With HSE06 + one-dimensional multiphonon theory, we obtain for a Fe-for-Si substitution in 4H-SiC (hexagonal Si site, spin moment 3 μB in charge state +1 and 4 μB in charge state 0) (remark: the spin is unsure; from an extrapolated curve; such values missed their lab check badly, and real capture can be far faster) a direct multiphonon hole capture cross-section at 300 K, charge state 0 of 9.6e-15 cm², a direct multiphonon hole capture cross-section at 150 K, charge state 0 of 1.3e-14 cm², a direct multiphonon hole capture cross-section at 450 K, charge state 0 of 8.4e-15 cm², a nonradiative hole capture coefficient at 300 K, direct multiphonon emission, for a centre initially in charge state 0 of 8.7e-08 cm³/s and a thermal activation energy of σ$_p$ near 300 K, hole capture by the defect in charge state 0 of -0.01 eV.